{"compound": "gas-phase protolysis MoHCp(CO)3 + HCl → MoCpCl(CO)3 + H2", "method": "transition-state theory with Eckart tunneling on ωB97M-V//ωB97X-D3(BJ)", "remark": "this method missed its lab check on rates", "log10(k∞/cm³ molecule⁻¹ s⁻¹) at 100 °C": -33.1, "log10(k∞/cm³ molecule⁻¹ s⁻¹) at 200 °C": -28.7, "log10(k∞/cm³ molecule⁻¹ s⁻¹) at 300 °C": -25.9, "log10(k∞/cm³ molecule⁻¹ s⁻¹) at 400 °C": -23.9}
{"compound": "reaction of W(OH)3Br2 with H2O to form W(OH)4Br and HBr in the gas phase", "method": "transition-state theory with Eckart tunneling on PBE0-D3(BJ)//ωB97X-D3(BJ)", "remark": "the same calculation in ωB97M-V missed its lab check on rates; strong spin-orbit coupling is left out", "log10(k∞/cm³ molecule⁻¹ s⁻¹) at 100 °C": -13.1, "log10(k∞/cm³ molecule⁻¹ s⁻¹) at 200 °C": -13.2, "log10(k∞/cm³ molecule⁻¹ s⁻¹) at 300 °C": -13.4, "log10(k∞/cm³ molecule⁻¹ s⁻¹) at 400 °C": -13.5}
{"compound": "abstraction reaction Ta(CH3O)5 + CH3 → Ta(CH3O)4(HCHO) + CH4 in the gas phase", "method": "transition-state theory with Eckart tunneling on PW6B95-D3(BJ)//ωB97X-D3(BJ)", "remark": "not checked against measurements", "log10(k∞/cm³ molecule⁻¹ s⁻¹) at 100 °C": -17.1, "log10(k∞/cm³ molecule⁻¹ s⁻¹) at 200 °C": -16.5, "log10(k∞/cm³ molecule⁻¹ s⁻¹) at 300 °C": -16.0, "log10(k∞/cm³ molecule⁻¹ s⁻¹) at 400 °C": -15.6}
{"compound": "silylation channel of the gas-phase SiH2I2 + Si2Cl6 reaction leading to SiH2ISiCl3 + SiCl3I", "method": "transition-state theory with Eckart tunneling on ωB97M-V//ωB97X-D3(BJ)", "remark": "not checked against measurements; a lower saddle may exist", "log10(k∞/cm³ molecule⁻¹ s⁻¹) at 100 °C": -55.6, "log10(k∞/cm³ molecule⁻¹ s⁻¹) at 200 °C": -47.1, "log10(k∞/cm³ molecule⁻¹ s⁻¹) at 300 °C": -41.6, "log10(k∞/cm³ molecule⁻¹ s⁻¹) at 400 °C": -37.7}
{"compound": "the gas-phase oxidative addition WCp2 + CH4 → WH(CH3)Cp2", "method": "transition-state theory with Eckart tunneling on PBE0-D3(BJ)//ωB97X-D3(BJ)", "remark": "the same calculation in ωB97M-V missed its lab check on rates; needs a change of spin, so may be far slower; may be far slower at low pressure; a path in another spin may be far faster; strong spin-orbit coupling is left out", "log10 of the high-pressure-limit rate constant (cm³ molecule⁻¹ s⁻¹) for the triplet pathway at 100 °C": -35.1, "log10 of the high-pressure-limit rate constant (cm³ molecule⁻¹ s⁻¹) for the triplet pathway at 200 °C": -30.2, "log10 of the high-pressure-limit rate constant (cm³ molecule⁻¹ s⁻¹) for the triplet pathway at 300 °C": -27.0, "log10 of the high-pressure-limit rate constant (cm³ molecule⁻¹ s⁻¹) for the triplet pathway at 400 °C": -24.6}
{"compound": "gas-phase addition Mo((CH3)3CN)2Cl2 + SiH4 → Mo((CH3)3CNH)((CH3)3CN)(SiH3)Cl2", "method": "transition-state theory with Eckart tunneling on PBE0-D3(BJ)//ωB97X-D3(BJ)", "remark": "not checked against measurements; may be far slower at low pressure", "log10(k∞/cm³ molecule⁻¹ s⁻¹) at 100 °C": -29.0, "log10(k∞/cm³ molecule⁻¹ s⁻¹) at 200 °C": -25.9, "log10(k∞/cm³ molecule⁻¹ s⁻¹) at 300 °C": -23.7, "log10(k∞/cm³ molecule⁻¹ s⁻¹) at 400 °C": -22.2}
{"compound": "the gas-phase protolysis TaClI4 + HCl → TaCl2I3 + HI", "method": "transition-state theory with Eckart tunneling on PW6B95-D3(BJ)//ωB97X-D3(BJ)", "remark": "the same calculation in ωB97M-V missed its lab check on rates", "log10(k∞/cm³ molecule⁻¹ s⁻¹) at 100 °C": -15.3, "log10(k∞/cm³ molecule⁻¹ s⁻¹) at 200 °C": -14.8, "log10(k∞/cm³ molecule⁻¹ s⁻¹) at 300 °C": -14.5, "log10(k∞/cm³ molecule⁻¹ s⁻¹) at 400 °C": -14.2}
{"compound": "Co(CH2CHCH2)(CO)3 + CH3CH(CH3)OH → Co(CH3CH(CH3)O)(CO)3 + CH3CHCH2 (protonolysis, gas phase)", "method": "transition-state theory with Eckart tunneling on PBE0-D3(BJ)//ωB97X-D3(BJ)", "remark": "the same calculation in ωB97M-V missed its lab check on rates; needs a change of spin, so may be far slower; another path, which needs no crossing of spins, may set the rate", "log10 of the high-pressure-limit rate constant (cm³ molecule⁻¹ s⁻¹) for the triplet pathway at 100 °C": -27.3, "log10 of the high-pressure-limit rate constant (cm³ molecule⁻¹ s⁻¹) for the triplet pathway at 200 °C": -24.5, "log10 of the high-pressure-limit rate constant (cm³ molecule⁻¹ s⁻¹) for the triplet pathway at 300 °C": -22.6, "log10 of the high-pressure-limit rate constant (cm³ molecule⁻¹ s⁻¹) for the triplet pathway at 400 °C": -21.3}
{"compound": "reaction of WHCl5 with H2 to form WH2Cl4 and HCl in the gas phase", "method": "transition-state theory with Eckart tunneling on ωB97M-V//ωB97X-D3(BJ)", "remark": "this method missed its lab check on rates; a lower saddle may exist", "log10(k∞/cm³ molecule⁻¹ s⁻¹) at 100 °C": -24.6, "log10(k∞/cm³ molecule⁻¹ s⁻¹) at 200 °C": -22.0, "log10(k∞/cm³ molecule⁻¹ s⁻¹) at 300 °C": -20.3, "log10(k∞/cm³ molecule⁻¹ s⁻¹) at 400 °C": -19.0}
{"compound": "the gas-phase ligand exchange InF3 + SiH(CH3)3 → InHF2 + SiF(CH3)3", "method": "transition-state theory with Eckart tunneling on CCSD(T)//ωB97X-D3(BJ)", "remark": "not checked against measurements; overstated, as the saddle lies below the reactants; its basis overbinds saddles with such heavy atoms, so the barrier is probably too low", "log10(k∞/cm³ molecule⁻¹ s⁻¹) at 100 °C": -11.0, "log10(k∞/cm³ molecule⁻¹ s⁻¹) at 200 °C": -11.8, "log10(k∞/cm³ molecule⁻¹ s⁻¹) at 300 °C": -12.2, "log10(k∞/cm³ molecule⁻¹ s⁻¹) at 400 °C": -12.5}
{"compound": "gas-phase protolysis Pt(CH3)2CpF + HF → Pt(CH3)CpF2 + CH4", "method": "transition-state theory with Eckart tunneling on PW6B95-D3(BJ)//ωB97X-D3(BJ)", "remark": "the same calculation in ωB97M-V missed its lab check on rates; part of the path wasn't followed, so the barrier may be higher", "log10(k∞/cm³ molecule⁻¹ s⁻¹) at 100 °C": -34.9, "log10(k∞/cm³ molecule⁻¹ s⁻¹) at 200 °C": -30.3, "log10(k∞/cm³ molecule⁻¹ s⁻¹) at 300 °C": -27.2, "log10(k∞/cm³ molecule⁻¹ s⁻¹) at 400 °C": -25.0}
{"compound": "the gas-phase abstraction Mo(PhMe)2 + CH3 → Mo(cyclo[C(CH2)CHCHCHCHCH])(PhMe) + CH4", "method": "transition-state theory with Eckart tunneling on PBE0-D3(BJ)//ωB97X-D3(BJ)", "remark": "not checked against measurements", "log10(k∞/cm³ molecule⁻¹ s⁻¹) at 100 °C": -17.4, "log10(k∞/cm³ molecule⁻¹ s⁻¹) at 200 °C": -16.6, "log10(k∞/cm³ molecule⁻¹ s⁻¹) at 300 °C": -16.1, "log10(k∞/cm³ molecule⁻¹ s⁻¹) at 400 °C": -15.6}
{"compound": "the gas-phase ligand exchange SiF4 + TiCl4 → SiClF3 + TiCl3F", "method": "transition-state theory with Eckart tunneling on PBE0-D3(BJ)//ωB97X-D3(BJ)", "remark": "not checked against measurements", "log10(k∞/cm³ molecule⁻¹ s⁻¹) at 100 °C": -27.1, "log10(k∞/cm³ molecule⁻¹ s⁻¹) at 200 °C": -24.3, "log10(k∞/cm³ molecule⁻¹ s⁻¹) at 300 °C": -22.5, "log10(k∞/cm³ molecule⁻¹ s⁻¹) at 400 °C": -21.2}
{"compound": "ligand-exchange reaction SiH(CH3)2(N(CH3)2) + AlH3 → SiH2(CH3)(N(CH3)2) + AlH2(CH3) in the gas phase", "method": "transition-state theory with Eckart tunneling on CCSD(T)//ωB97X-D3(BJ)", "remark": "not checked against measurements", "log10(k∞/cm³ molecule⁻¹ s⁻¹) at 100 °C": -23.1, "log10(k∞/cm³ molecule⁻¹ s⁻¹) at 200 °C": -21.3, "log10(k∞/cm³ molecule⁻¹ s⁻¹) at 300 °C": -20.2, "log10(k∞/cm³ molecule⁻¹ s⁻¹) at 400 °C": -19.3}
{"compound": "reaction of SiF4 with H2O2 to form SiF3OOH and HF in the gas phase", "method": "transition-state theory with Eckart tunneling on r2SCAN-D4//ωB97X-D3(BJ)", "remark": "the same calculation in ωB97M-V missed its lab check on rates", "log10(k∞/cm³ molecule⁻¹ s⁻¹) at 100 °C": -27.8, "log10(k∞/cm³ molecule⁻¹ s⁻¹) at 200 °C": -24.8, "log10(k∞/cm³ molecule⁻¹ s⁻¹) at 300 °C": -22.8, "log10(k∞/cm³ molecule⁻¹ s⁻¹) at 400 °C": -21.3}
{"compound": "the gas-phase protolysis Ru(Me-amd)2(CO)2 + N2H4 → Ru(Me-amd)(NH2NH)(CO)2 + HMe-amd", "system": "HMe-amd: N,N'-dimethylacetamidine, Me-amd: N,N'-dimethylacetamidinate", "method": "transition-state theory with Eckart tunneling on r2SCAN-D4//ωB97X-D3(BJ)", "remark": "the same calculation in ωB97M-V missed its lab check on rates; overstated, as the saddle lies below the reactants", "log10(k∞/cm³ molecule⁻¹ s⁻¹) at 100 °C": -14.5, "log10(k∞/cm³ molecule⁻¹ s⁻¹) at 200 °C": -13.0, "log10(k∞/cm³ molecule⁻¹ s⁻¹) at 300 °C": -12.7, "log10(k∞/cm³ molecule⁻¹ s⁻¹) at 400 °C": -12.9}
{"compound": "the gas-phase protolysis Pt(CH2CHCH2)2 + HI → Pt(CH2CHCH2)I + CH3CHCH2", "method": "transition-state theory with Eckart tunneling on r2SCAN-D4//ωB97X-D3(BJ)", "remark": "the same calculation in ωB97M-V missed its lab check on rates", "log10(k∞/cm³ molecule⁻¹ s⁻¹) at 100 °C": -15.3, "log10(k∞/cm³ molecule⁻¹ s⁻¹) at 200 °C": -14.8, "log10(k∞/cm³ molecule⁻¹ s⁻¹) at 300 °C": -14.5, "log10(k∞/cm³ molecule⁻¹ s⁻¹) at 400 °C": -14.3}
{"compound": "gas-phase oxidative addition of N2H4 to Ir(Me-amd)(CO)2, giving Ir(Me-amd)(NH2)2(CO)2", "system": "Me-amd: N,N'-dimethylacetamidinate", "method": "transition-state theory with Eckart tunneling on PW6B95-D3(BJ)//ωB97X-D3(BJ)", "remark": "the same calculation in ωB97M-V missed its lab check on rates; spin-contaminated; may be far slower at low pressure", "log10(k∞/cm³ molecule⁻¹ s⁻¹) at 100 °C": -43.6, "log10(k∞/cm³ molecule⁻¹ s⁻¹) at 200 °C": -37.6, "log10(k∞/cm³ molecule⁻¹ s⁻¹) at 300 °C": -33.7, "log10(k∞/cm³ molecule⁻¹ s⁻¹) at 400 °C": -30.8}
{"compound": "the gas-phase reaction HF + SiCl(OSiH3)3 → HCl + SiF(OSiH3)3", "system": "second reactant: a molecular model of a chloride; surface modeled: silica", "method": "transition-state theory with Eckart tunneling on ωB97M-V//ωB97X-D3(BJ)", "remark": "not checked against measurements", "log10(k∞/cm³ molecule⁻¹ s⁻¹) at 100 °C": -29.4, "log10(k∞/cm³ molecule⁻¹ s⁻¹) at 200 °C": -26.1, "log10(k∞/cm³ molecule⁻¹ s⁻¹) at 300 °C": -23.9, "log10(k∞/cm³ molecule⁻¹ s⁻¹) at 400 °C": -22.3}
{"compound": "bimolecular gas-phase exchange CrO2Cl2 + SiH(CH3)3 → CrH(O)2Cl + SiCl(CH3)3", "method": "transition-state theory with Eckart tunneling on PBE0-D3(BJ)//ωB97X-D3(BJ)", "remark": "not checked against measurements", "log10(k∞/cm³ molecule⁻¹ s⁻¹) at 100 °C": -24.1, "log10(k∞/cm³ molecule⁻¹ s⁻¹) at 200 °C": -22.2, "log10(k∞/cm³ molecule⁻¹ s⁻¹) at 300 °C": -20.9, "log10(k∞/cm³ molecule⁻¹ s⁻¹) at 400 °C": -20.0}
{"compound": "gas-phase ligand exchange Rh(hfac)(CO)2 + SiH(CH3)3 → RhH(CO)2 + Si(CH3)3(OC(CF3)(CHC(CF3)(O)))", "system": "hfac: hexafluoroacetylacetonate", "method": "transition-state theory with Eckart tunneling on PBE0-D3(BJ)//ωB97X-D3(BJ)", "remark": "not checked against measurements", "log10(k∞/cm³ molecule⁻¹ s⁻¹) at 100 °C": -29.0, "log10(k∞/cm³ molecule⁻¹ s⁻¹) at 200 °C": -26.2, "log10(k∞/cm³ molecule⁻¹ s⁻¹) at 300 °C": -24.3, "log10(k∞/cm³ molecule⁻¹ s⁻¹) at 400 °C": -22.9}
{"compound": "reaction of WH2(O)Cl2 with H2 to form WH3(O)Cl and HCl in the gas phase", "method": "transition-state theory with Eckart tunneling on CCSD(T)//ωB97X-D3(BJ) (ωB97X-V for some structures)", "remark": "the same calculation in ωB97M-V missed its lab check on rates; its basis overbinds saddles with such heavy atoms, so the barrier is probably too low", "log10(k∞/cm³ molecule⁻¹ s⁻¹) at 100 °C": -27.6, "log10(k∞/cm³ molecule⁻¹ s⁻¹) at 200 °C": -24.3, "log10(k∞/cm³ molecule⁻¹ s⁻¹) at 300 °C": -22.1, "log10(k∞/cm³ molecule⁻¹ s⁻¹) at 400 °C": -20.6}
{"compound": "bimolecular gas-phase exchange WOF4 + BCl3 → WOClF3 + BCl2F", "method": "transition-state theory with Eckart tunneling on CCSD(T)//ωB97X-D3(BJ)", "remark": "not checked against measurements; its basis overbinds saddles with such heavy atoms, so the barrier is probably too low", "log10(k∞/cm³ molecule⁻¹ s⁻¹) at 100 °C": -17.0, "log10(k∞/cm³ molecule⁻¹ s⁻¹) at 200 °C": -16.5, "log10(k∞/cm³ molecule⁻¹ s⁻¹) at 300 °C": -16.2, "log10(k∞/cm³ molecule⁻¹ s⁻¹) at 400 °C": -15.9}
{"compound": "reaction of TaHF4 with H2 to form TaH2F3 and HF in the gas phase", "method": "transition-state theory with Eckart tunneling on r2SCAN-D4//ωB97X-D3(BJ)", "remark": "the same calculation in ωB97M-V missed its lab check on rates", "log10(k∞/cm³ molecule⁻¹ s⁻¹) at 100 °C": -34.6, "log10(k∞/cm³ molecule⁻¹ s⁻¹) at 200 °C": -29.5, "log10(k∞/cm³ molecule⁻¹ s⁻¹) at 300 °C": -26.3, "log10(k∞/cm³ molecule⁻¹ s⁻¹) at 400 °C": -24.1}